Al (001) (space group P4₁32, No. 213), 8.7 Å thin film by PBEsol -> density of states within about 0.2 eV of the Fermi level 0.395 states/eV per atom
SrAu₂Zn₂ (100) (space group I4/mmm, No. 139), 4.2 Å thin film by optB86b-vdW -> density of states within about 0.2 eV of the Fermi level 0.417 states/eV per atom
Pd4Ag (space group Immm), (001) surface, 20.8 Å film by HISS -> density of states within about 0.2 eV of the Fermi level 0.819 states/eV per atom
Ta₄WC₅ (100) (space group C2/m, No. 12), 9.0 Å thin film by r2SCAN -> density of states within about 0.2 eV of the Fermi level 0.375 states/eV per atom
D022 WNi₃ (100), 7.1 Å thin film by HSE06 -> density of states within about 0.2 eV of the Fermi level 0.386 states/eV per atom
SrYPt2P2 (space group P-3m1), (11-20) surface, 4.1 Å film by LDA -> density of states within about 0.2 eV of the Fermi level 0.431 states/eV per atom
AgIn₅Sb (100) (space group I4mm, No. 107), 4.9 Å thin film by HSE06 (remark: doubtful) -> density of states within about 0.2 eV of the Fermi level 0.288 states/eV per atom
LaPdZn2Si (space group Imm2) by PBEsol -> density of states within about 0.2 eV of the Fermi level 0.529 states/eV per atom, shear modulus (Hill average) 36.57 GPa, Young's modulus (Hill average) 98.10 GPa, Poisson's ratio (Hill average) 0.341, longitudinal speed of sound in a polycrystal 4.550 km/s, transverse speed of sound in a polycrystal 2.233 km/s
Au3Al2 (space group Pnma), (100) surface, 6.0 Å film by HSEsol -> density of states within about 0.2 eV of the Fermi level 0.340 states/eV per atom
LaSnO (space group P4/nmm), (100) surface, 10.1 Å film by LDA (remark: doubtful) -> density of states within about 0.2 eV of the Fermi level 0.249 states/eV per atom
Y₃ZnGa₂ (101̄0) (space group P3̄m1, No. 164), 4.3 Å thin film by r2SCAN (remark: doubtful) -> density of states within about 0.2 eV of the Fermi level 0.731 states/eV per atom
Mo5Ag (space group C2/m), (100) surface, 7.7 Å film by BEEF-vdW -> density of states within about 0.2 eV of the Fermi level 0.835 states/eV per atom